Simulation summary

- methylated amorphous SiO<sub>2</sub> with 2.8 Si-CH<sub>3</sub>/nm² and 1.4 OH/nm² (model of SiOCH), H2 adsorbed on a full inhibitor layer of acetic acid (bound by AcOH + OH* → C2H3O2* + H2O; 0.7 per nm²), 1.45 nm² cell: ωB97M-V//r2SCAN+rVV10 (remark: r2SCAN+rVV10 missed its lab check on layers' densities and losses; one patch of a glass that a learned potential made; the slab may have a lower form) molecular adsorption energy (negative if bound) -0.09 eV